Crystal & Symmetry & Case & Theory & Remark & Result \\
\hline
dried amorphous SiO$_{2}$ substrate with exposed, strained silicon sites and 1.4 × 10¹⁴ free OH groups per cm² & - & S atom (bonded to H and C, and to Si of the surface) of intact adsorbed MeSH, coverage 0.69 per nm² & r2SCAN ΔSCF on r2SCAN+rVV10 geometries & its lab check passed, but had no case like this; one small patch, and a learned potential made the glass; the surface is metastable, as it has a lower form & S 2p3/2 XPS peak position on a binding-energy scale zeroed at the adsorbate-free surface's vacuum level and calibrated with one measured line 171.19 eV \\
the gas-phase dissociative electron attachment e⁻ + NHSiMe3 → (CH3)2SiNH + CH3⁻ & - & parent molecule: trimethylsilylaminyl radical & ωB97M-V//ωB97X-D3(BJ) & not checked against measurements & E$_{th}$ (thermochemical, 0 K) 1.76 eV \\
4H-SiC & - & B interstitial defect & DD-RSH-CAM & a lower state may be missing; this method missed its lab check & maximum stable charge state 3 e; minimum stable charge state -1 e \\
W(110) (clean surface) & - & C atom (in C2H6Si; bonded to 3 H and Si) of the adsorbed product of the step SiMe3* → SiMe2* + Me* (earlier: SiMe3(NMe2) dissociates at its bond to NMe2), coverage 0.88 per nm² & r2SCAN ΔSCF on r2SCAN+rVV10 geometries & its lab check passed, but had no case like this; the product may have lower forms & C 1s core-level binding energy (CLBE, Fermi-level reference, aligned to one measured peak) 283.89 eV \\
the gas-phase dissociative ionization e⁻ + ZnMePh → ZnMe⁺ + Ph + 2 e⁻ & - & - & PBE0-D3(BJ)//ωB97X-D3(BJ) & not checked against measurements & E$_{th}$ (thermochemical, 0 K) 10.70 eV \\
gas-phase SnF$_{2}$Br$_{2}$ fragmenting into SnF$_{2}$Br and atomic bromine & - & - & PBE0-D3(BJ)//ωB97X-D3(BJ) & not checked against measurements & energy required to break the bond at T = 0 K 2.98 eV \\
a Si vacancy near the interface of HfO2/SiO2 on Si0.75Ge0.25(001) strained to Si & - & 1.7 Å into the Si0.75Ge0.25 from interface 1, the upper (001) face of Si0.75Ge0.25 against SiO2, at a site bonded to 1 Ge + 3 Si, Fermi level at the VBM of Si0.75Ge0.25, against Si & HSE06 & one site in one model; not checked against measurements & formation energy (q = +1) 3.59 eV \\
AlOF in the amorphous phase & - & ligand transfer F* + BCl3 → Cl* + BFCl2, which hands Cl to a top Al atom (originally bonded to 4 F and 2 O), 1.39 nm² cell & ωB97M-V//r2SCAN+rVV10 & r2SCAN+rVV10 missed its lab check on barriers; a lower path may exist; much of the barrier may be the way back from a partly reacted state; one site of one small amorphous model; the barrier may be largely the molecule's release from another site; the starting site has a lower form & intrinsic activation energy (relative to the adsorbed reactant) 0.49 eV; transition-state energy vs. reactants at infinite separation -0.16 eV; barrier for the reverse step, starting from the adsorbed products 0.82 eV; overall energy barrier, desorption included (largest energy rise from any state to any later state) 0.65 eV \\
bare Cu(111) & - & reaction C2H3O2* + H2 → AcOH + H* at a full inhibitor layer of acetic acid (bound by AcOH → C2H3O2* + ½ H2; 6.7 per nm²), 1.48 nm² cell & RPBE//r2SCAN+rVV10 & r2SCAN+rVV10 missed its lab check on layers' densities and losses & energy of the separated products relative to the separated reactants, with surface annealing -0.89 eV \\
transition state of the gas-phase reaction Hf(CH3)2Cp2 + cyclo[OSiH2OSiH2] → Hf(OSiH2OSiH2(cyclo[CHCHCHCHCH]))(CH3)2Cp & - & singlet path; second reactant: a molecular model of a siloxane ring of two Si; surface modeled: silica & ωB97X-D3(BJ) & - & magnitude of the imaginary wavenumber 132 1/cm; overall charge on the first reactant's atoms by Hirshfeld (stockholder) partitioning 0.19 e \\
diamond cubic Si & Fd$\bar{3}$m & Sn–Pt defect pair (Sn$_\text{Si}$–Pt$_\text{Si}$), net spin 0 μB at charge +2 and 1 μB at charge +1 & HISS & - & configuration coordinate displacement ΔQ for the +2/+1 transition 2.61 amu^½ Å; maximum displacement of any atom between the q = +2 and q = +1 geometries 0.13 Å \\
CsRh$_{2}$As$_{2}$ & I4/mmm & r2SCAN structure & PBEsol + Boltzmann transport with a constant relaxation time & the same calculation in r2SCAN missed its lab check on Hall coefficients for a constant mean free path; so anisotropic that a polycrystal's value can lie far from the mean & low-field ordinary Hall constant at 295 K for a field applied along the a direction (positive if hole-like) -5.07 ×10⁻¹⁰ m³/C; ordinary Hall coefficient R$_{0}$ in the low-field limit (T = 295 K, H ∥ c, negative for electrons) -6.31 ×10⁻¹⁰ m³/C; ordinary Hall coefficient R$_{0}$ in the weak-field limit at 295 K, averaged over directions (negative for electron-like carriers) -5.48 ×10⁻¹⁰ m³/C \\
gas-phase Ru(CH$_{2}$CHCHCH$_{2}$)(CO)$_{2}$ + SiH$_{2}$Cl$_{2}$ → Ru(CH$_{2}$CHCHCH$_{2}$)(SiH$_{2}$Cl)Cl(CO)$_{2}$ oxidative addition transition state & - & singlet path & ωB97X-D3(BJ) & - & bond-breaking Si···Cl distance 2.17 Å; breaking-bond Si-Cl MBO 0.85; interatomic distance R(Ru-Si) of the incipient bond 2.68 Å; Mayer bond order (MBO) of the Ru–Si bond being formed 0.35; interatomic distance R(Ru-Cl) of the incipient bond 2.46 Å; Mayer bond order (MBO) of the Ru–Cl bond being formed 0.48 \\
amorphous InGaZnO4 of low density (5.53 g/cm³) & - & Ga atom (bonded to 4 O; 3.15 Å from the defect) at an O vacancy (charge 0; the missing O was bonded to 2 In, 1 Ga and 1 Zn; nearest metals Ga at 1.4 Å, Zn at 1.6 Å, In at 2.5 Å, In at 2.9 Å and Ga at 3.1 Å) & LAK on r2SCAN geometries & such values missed their lab check; a learned potential made the glass; the sign means little, as η is near 1 & ⁷¹Ga quadrupolar coupling constant C_Q -25.5 MHz \\
cyclo[CH(SiI)CHCHCHCH]* to cyclo[CH(Si)CHCHCHCH]* + I* over Ru/Si-terminated CsCl-type RuSi(110) & - & - & rev-vdW-DF2 & close to its periodic image, so may depend on the cell's size; the barrier may be far too high, as the path may not begin at the reactant's lowest pose; DFT didn't follow the whole path & r(I···Si) of the scissile bond in the transition structure 3.07 Å; imaginary frequency of the transition state (magnitude, rigid slab) 27 1/cm; q$_{Bader}$(ads) at the TS -0.21 e; zero-point vibrational energy correction to the forward reaction barrier -0.01 eV \\
bare (110) face of NiAl & - & N atom (bonded to N, and to Al and 2 Ni of the surface) of intact adsorbed N2O, coverage 1.08 per nm² & r2SCAN+rVV10 & at best metastable, as a reacted form is lower & N–N bond length 1.29 Å; d(N–Al_surf) 1.89 Å; shortest adsorbate–surface N–Ni distance 1.92 Å; longest N–Ni bond length to the surface 2.11 Å; height relative to the topmost heavy atom of the surface before adsorption 1.0 Å \\
reactant complex of the gas-phase oxidative addition Ru(acac)2(CO) + HCl → RuH(acac)2Cl(CO) & - & singlet; acac: acetylacetonate & ωB97X-D3(BJ) & - & S$_{rel}$ (298 K, 1 bar, separated reactants as zero) -128.6 J/(mol K); overall charge on the first reactant's atoms by Hirshfeld (stockholder) partitioning -0.18 e \\
gaseous InMe(iPr) & - & name: isopropyl(methyl)indium & binary-encounter-Bethe (BEB) theory on Hartree-Fock orbitals with an ωB97M-V threshold & not checked against measurements & peak total electron-impact ionisation cross-section 15.9 Å²; electron energy at which the ionization cross section peaks 72 eV \\
amorphous indium gallium zinc oxide with an atomic ratio of In:Ga:Zn = 10:1:1 & - & O atom (bonded to 4 In; 2.96 Å from the defect) at an O vacancy holding one H (charge -1; as H on metal; the missing O was bonded to 4 In; nearest metals In at 2.2 Å, In at 2.2 Å, In at 2.2 Å, In at 2.3 Å and In at 3.6 Å) & r2SCAN & such values missed their lab check; a learned potential made the glass; it may ionize in a larger cell; metals trap two of the electrons, and in HSE06 such forms are almost never as stable as charge +1 & ¹⁷O quadrupole coupling C_Q (eQV_zz/h) 2.13 MHz; η (EFG) 0.54 \\
chlorinated monoclinic HfO2(-111), with 2.3 terminal Cl and 6.9 bridging Cl per nm² & - & one impact of a neutral 25 eV Ar atom, incident along the normal, aimed at a point 0.1 Å from the highest atom, which is Cl, on a line that passes 0.07 Å from Cl 2.1 Å above the top and 0.70 Å from Hf 0.2 Å below the top, slab at 0 K & r2SCAN & not checked against measurements; one trajectory, not a mean & net energy change of the relaxed slab plus any departed species at rest, relative to the pristine slab and the free projectile 1.76 eV \\
gas-phase AuCl(C$_{2}$H$_{4}$) fragmenting into Au(C$_{2}$H$_{4}$) and atomic chlorine & - & - & PBE0-D3(BJ)//ωB97X-D3(BJ) & not checked against measurements & energy required to break the bond at T = 0 K 4.52 eV \\
stack of α-In2Se3 (fourfold side down), α-In2Se3 (fourfold side down) and α-In2Se3 (fourfold side up) (bottom to top) in AbBcA CbBaC AcBbA stacking & - & sites lettered from the bottom, anions in capitals & rev-vdW-DF2 with spin-orbit coupling & not checked against measurements; rough, as the gap is nearly or fully closed & average electrostatic potential at the atoms of layer 2 relative to those of layer 1 (layers numbered from the bottom) -802.5 mV; average electrostatic potential at the atoms of layer 3 relative to those of layer 2 (layers numbered from the bottom) 83.7 mV \\
gaseous GeI2⁺ & - & doublet, cation of: diiodogermylene & ωB97X-D3(BJ) & - & r(Ge-I) (center to ligand) 2.411 Å; angle I-Ge-I 121 degrees \\
cross-layer Cl_SV_S complex in suspended monolayer 2H-MoS$_{2}$ & - & - & rev-vdW-DF2 & not checked against measurements & association energy for neutral defects (isolated defects minus complex) 0.56 eV \\